Calculated properties

crystal	space group	case	functional	remark	result	observed
gaseous MoCp(NH2)⁺	-	cation of: amido(cyclopentadienyl)molybdenum	ωB97M-V//ωB97X-D3(BJ)	-	ground-state multiplicity 4	-
amorphous InGaZnO4 (cooled at 3 K/ps)	-	24 In atoms, defect-free, quenched sample 2	r²SCAN	not checked against measurements; a learned potential made the glass	std dev of initial-state ΔBE(In 1s) over atomic sites 0.26 eV; min. In 1s ΔEB (initial state, vs. mean) -0.36 eV; maximum initial-state In 1s CLS (site BE minus the atoms' mean BE) 0.68 eV	-
the gas-phase ion-pair formation e⁻ + TiF(NMe2) → Ti(NMe2)⁺ + F⁻ + e⁻	-	-	PBE0-D3(BJ)//ωB97X-D3(BJ)	not checked against measurements	thermochemical reaction threshold ΔE(0 K) 9.05 eV	-
tantalum at the coincidence-lattice interface of iridium (111) with the titanium-terminated (111) face of TiN	-	substituting on the most compressed Ir site, one solute atom per 1.02 nm², matched at 16:13 surface cells, rotated by 13.9°, TiN strained by 0.8% and 0.8%	r²SCAN	not checked against measurements; an idealized interface, with no sites tried inside the TiN	impurity segregation energy with respect to the substitutional position in bulk Ir (negative = attractive) 0.37 eV	-
α-quartz SiO2	-	Nb_Si defect, in its lowest form at each charge	DD-r²SCAN	not checked against measurements	relaxation volume in charge state 0 16.3 Å3	-
Cu	Fm-3m	Mo-P pair (Mo on Cu's site and P on Cu's site), 108-site supercell, 4.46 Å apart, on lattice sites 4.37 Å apart, sharing 2 host neighbours	r²SCAN	-	shortest P-Cu interatomic distance 2.49 Å; displacement of P from the ideal lattice site 0.06 Å	-
gas-phase dissociative electron attachment e⁻ + ZnCl(acac) → Zn(acac)⁻ + Cl	-	acac: acetylacetonato	ωB97M-V//ωB97X-D3(BJ)	not checked against measurements	thermochemical reaction threshold ΔE(0 K) 3.24 eV	-
the second transition state in the aqueous cleavage of the Si-N bond of Si(NH2)3-NHSi(OH)3 (a cluster model of silicon nitride) by HF	-	3 further explicit waters, etchant at 1 mol/L, associative path; at this point: H transfer	ωB97M-V/SMD//B3LYP-D4	-	Wiberg bond order (WBO) of the silicon–nitrogen bond to the leaving group 0.56; IAO charge on the central Si atom 1.78 e; IAO charge on the leaving N -1.05 e	-
clean W(110)	-	ordered monolayer of the carboxylic acid C9H18O2 (R-COOH → RCOO* + ½ H2, R = octyl), 4.04 molecules per nm², 2 per cell	BEEF-vdW on rev-vdW-DF2 geometries	not checked against measurements	work function Φ of the uncoated substrate 5.05 eV	-
gaseous Zn(C2H5)F	-	10 Pa in 100 Pa of N2	unimolecular rate theory on PBE0-D3(BJ)	the same calculation in ωB97M-V missed its lab check on main-group rates	log10(k_tot/s⁻¹) for one-step unimolecular decomposition at 100 °C -19.3; log10(k_tot/s⁻¹) for one-step unimolecular decomposition at 200 °C -12.3; log10(k_tot/s⁻¹) for one-step unimolecular decomposition at 300 °C -7.6; log10(k_tot/s⁻¹) for one-step unimolecular decomposition at 400 °C -4.3; T(k_tot = 0.01 s⁻¹) for one-step unimolecular decomposition 495 °C	-
isolated neutral Br–Tc diatomic system	-	lowest electronic state found, relative to the separate atoms	scalar-relativistic MP2	not checked against measurements; less sure, as one determinant describes the pair poorly	pair potential V(r) at r = 2.2 Å -2.779 eV	-
amorphous-phase MgSiO3	-	reaction Mg-O + H2O → Mg-OH + H-O of one molecule with one Mg-O bond, at one 3.04 Å bond picked as typical, with the attacked Mg bonded to 5 O, and the leaving O to 2 Si at angles of 77° and 149° to the bond, at the transition state	r²SCAN+rVV10	a learned potential made the glass; other bonds change too; the attacked bond doesn't fully break	Bader charge on Mg at the site of attack 1.70 e; net atomic charge of the leaving O from Bader analysis -1.51 e; AIM charge on the oxygen atom from the reactant molecule -1.40 e; Bader charge on the transferred H atom 0.66 e	-
polar dissociation of an isolated Rh(OAc)2 molecule to Rh(OAc)⁺ and OAc⁻ by electron impact	-	-	B2GP-PLYP-D3(BJ)//ωB97X-D3(BJ)	not checked against measurements	thermochemical reaction threshold ΔE(0 K) 8.72 eV	-
gas-phase oxidative addition Ir(MeCp) + SiH4 → IrH(MeCp)(SiH3)	-	-	PW6B95-D3(BJ)//ωB97X-D3(BJ)	the same calculation in ωB97M-V missed its lab check on transition metals' reaction enthalpies; strong spin-orbit coupling is left out	heat of reaction ΔH at 298 K -299.9 kJ/mol	-
reaction Si2H6* + Cl* → SiH3SiH2* + HCl* on Ni-terminated δ-Ni2Si(100) (axes b < a < c)	-	-	rev-vdW-DF2	not checked against measurements; a bond is so stretched that an adsorbate may be little more than its pieces	energy change of the surface reaction, each species adsorbed on its own 0.94 eV	-
gas-phase reaction ZnMe2(NH3) → ZnMe2 + NH3	-	-	CCSD(T)//PBE0-D3(BJ)	not checked against measurements	bond dissociation enthalpy at 298 K 27.4 kJ/mol	-
the aqueous oxidation of the Si-Si bond of Si(OSiH3)(SiH3)2-SiH3 (a cluster model of silicon under its native oxide) by HO2⁻	-	3 further explicit waters, etchant at 1 mol/L, multistep oxidation	ωB97M-V/C-PCM//B3LYP-D4	this method missed its lab check; in ωB97M-V/SMD it lies below a neighboring minimum, so is no barrier from that side	Gibbs energy of activation Δ‡G for TS1 measured from the isolated reactants (formation of the Si-O bond, 25 °C) 20.5 kJ/mol	-
C	Fd-3m	N on C's site next to Si on C's site, in its lowest form at each charge	HSE06	-	CTL (+1/0) referenced to the valence band edge, cell volume changed hydrostatically by -1.5% 3.561 eV; CTL (+1/0) referenced to the valence band edge, cell volume changed hydrostatically by +1.5% 3.396 eV; ε(+1/0) − E_VBM at -2% (001) biaxial strain, lowest-energy orientation 3.332 eV; ε(+1/0) − E_VBM at +2% (001) biaxial strain, lowest-energy orientation 2.938 eV; (+1/0) charge transition level above the VBM at -1% strain under uniaxial stress along [110], most favorable defect orientation 3.415 eV; (+1/0) charge transition level above the VBM at +1% strain under uniaxial stress along [110], most favorable defect orientation 3.265 eV	-
gas-phase reaction TiEt4 + H2O → TiEt3(OH) + C2H6	-	-	transition-state theory on r²SCAN-D4//PBE0-D3(BJ)	not checked against measurements; the barrier from the reactants' complex may be much higher	log10 of the pseudo-first-order rate coefficient (s⁻¹) at 200 °C under 100 Pa of the co-reactant 1.0; log10 of the pseudo-first-order rate coefficient (s⁻¹) at 300 °C under 100 Pa of the co-reactant 1.0; log10 of the pseudo-first-order rate coefficient (s⁻¹) at 400 °C under 100 Pa of the co-reactant 1.1	-
Ta (210)	Im-3m	unreconstructed, vicinal to (110)	LDA on rescaled PBEsol geometries	not checked against measurements	surface energy per unit area 2.88 J m-2	Ta (bcc, Im-3m): mean surface energy = 2.8 J/m²
a-TiO2 (4.1 OH/nm²)	-	reaction [C5H6N]* + Ru(tmm)(CO)3 → [C5H6N]Ru(tmm)(CO)2* + CO (Ru(tmm)(CO)3 = tricarbonyl(trimethylenemethane)ruthenium) at a full inhibitor layer of pyridine (bound by pyridine + H* → C5H6N*; 1.4 per nm²), 1.46 nm² cell	ωB97M-V//r²SCAN+rVV10	not checked against measurements; a product has no bond to the surface, and might desorb; one patch of a glass that a learned potential made; other bonds change too; the reference layer relaxed to a lower form	energy of the adsorbed products relative to the separated reactants 0.57 eV; energy of the separated products relative to the separated reactants 0.82 eV	-
Rh(C2H5)Cl2 adsorbed on Rh(111)	-	-	rev-vdW-DF2	this method missed its lab check	formation energy w.r.t. Rh(s) + CH4(g) + HCl(g) + H2(g) -0.27 eV	-
amorphous 10:1:1 indium-gallium-zinc oxide	-	Ga atom (bonded to 5 O; 3.44 Å from the defect) at an O vacancy (charge +2; the missing O was bonded to 3 In and 1 Zn; nearest metals Zn at 2.1 Å, In at 2.2 Å, In at 2.3 Å, In at 2.3 Å and Ga at 3.4 Å)	r²SCAN	not checked against measurements; a learned potential made the glass; without the cell's charged background, about 0.2 eV higher per unit of positive charge; with the core hole its sign may differ	Ga 1s binding energy shift in the initial-state approximation, relative to the Ga mean in the pristine film 0.35 eV; initial-state chemical shift of the Ga 1s XPS binding energy from the same atom's defect-free value 0.30 eV	-
gaseous MoCp(OH)	-	name: (cyclopentadienyl)(hydroxo)molybdenum	ωB97X-D3(BJ)	-	shortest centre–ligand Mo–C bond distance 2.168 Å; largest Mo–C separation between centre and ligand 2.324 Å; internuclear separation R(Mo–O) 1.877 Å; ∠Cp–Mo–O 175 °	-
reaction CrBr3(g) + e⁻ → CrBr2⁺(g) + Br(g) + 2e⁻	-	-	r²SCAN-D4//ωB97X-D3(BJ)	not checked against measurements	thermochemical reaction threshold ΔE(0 K) 11.69 eV	-
amorphous 5:1:3 indium-gallium-zinc oxide	-	O atom (bonded to 2 In, 1 Ga and 1 Zn at 1.84 to 2.21 Å), defect-free, quenched sample 1	r²SCAN	such values missed their lab check; a learned potential made the glass	¹⁷O quadrupole coupling C_Q (eQV_zz/h) -2.44 MHz; asymmetry parameter of the nuclear quadrupole interaction 0.53	-
the Al-terminated θ-CuAl2(110) / 8.2 B atoms per nm² / Al2-terminated θ-CuAl2(110) junction	-	listed from the bottom up, close-packed rows parallel	r²SCAN + Landauer transport	this method missed its lab check on sharp joins of pure metals; an idealized interface; may not be converged; a lower structure may exist	areal resistance 0.705 fΩ m²; mean electron reflection probability 38.7 %; G/A (Landauer) 0.5489 ×10¹⁵ S/m²	-
gas-phase dissociative electron attachment e⁻ + GaMe2(CF3) → GaMe(CF3) + CH3⁻	-	-	r²SCAN-D4//ωB97X-D3(BJ)	not checked against measurements	thermochemical reaction threshold ΔE(0 K) 3.15 eV	-
Ta2N	P-3m1	Cu randomly substituted for Ta, 3.0 per 100 lattice sites, or 5% of the Ta sites, atoms at rest, averaged over directions	PBEsol + Kubo-Greenwood	not checked against measurements	residual electrical resistivity 52.5 μΩ-cm; residual electrical resistivity normalized by defect concentration 17 μΩ cm per % of sites	-
GaN(0001)–Al2SiO5 interface structure	-	O atom (bonded to 1 Si at 1.59 Å and 1 Ga at 1.84 Å with an angle of 145°; 1.0 Å into the amorphous Al2SiO5 from the interface at the Ga face (0001) of GaN) in a stack	HSE06	one small model of the interface	ground-state intrinsic atomic orbital charge q_IAO of O -0.85 e	-
single Ti atom adsorbed on a free-standing 2H-MoS2 monolayer at +4% biaxial strain	-	-	HSE06	the spin is unsure; such sites, shapes and spins missed their lab check	μ_spin, net, at charge +1 3 μ_B	-
gas-phase dissociation C5Me5 → C9H12 (SMILES CC1=C(C)C(C)=C(C)[C]1) + CH3	-	parent molecule: pentamethylcyclopentadienyl radical	CCSD(T)//ωB97X-D3(BJ)	not checked against measurements	BDE at 0 K 4.46 eV	-